Computed values

Formula & Space group & Case & Theory & Result \\
\hline
rhombohedral C$_3$PZr$_4$ & R$\bar{3}$m & - & MACE-MPA-0 (machine-learned potential) & bulk modulus 202 GPa \\
VPd & - & (001) film, about 12 Å thick, with Co for the outermost Pd & DFT (r2SCAN) & calculated bandgap energy 0.00 eV \\
tetragonal Cu$_3$TiZn$_4$ & P4/mmm & neutral zinc antisite on the titanium site, 32-atom supercell & DFT (r2SCAN) & mean density of states in a window of roughly ±0.4 eV centred on E$_F$ 0.397 states/eV per atom \\
tetragonal ordered In$_{0.5}$Ga$_{0.5}$As & I$\bar{4}$2m & substitutional germanium impurity at the indium site (site 1 of 2), 1 in every 8 substituted & DFT (r2SCAN) & calculated gap between the highest occupied and lowest unoccupied levels 0.000 eV \\
monoclinic InLaSr$_2$Te$_4$ & P2/m & substitutional selenium impurity at the tellurium site (next to 2 In, 1 La and 3 Sr), 1 in every 16 substituted & DFT (r2SCAN) & substitution energy -0.49 eV \\
tetragonal InN$_3$ScY & P4/nmm & (100) facet, slab thickness = 9.9 Å & hybrid DFT (HSE06) & calculated bandgap energy 1.34 eV \\
orthorhombic Sn$_7$Y$_3$ & Cmmm & (100) facet, slab thickness = 4.4 Å & DFT-PBEsol & surface energy γ 0.89 J/m2 \\
rhombohedral hafnium(IV) sulfide & R$\bar{3}$m & atomically thin sheet, 1L & HSE06+D3 & ionisation energy 7.01 eV \\